Simulation summary

## La-Cu-In compound La3Cu4In2 (space group No. 12)
r2SCAN results
elastic stiffness C46: -1.3 GPa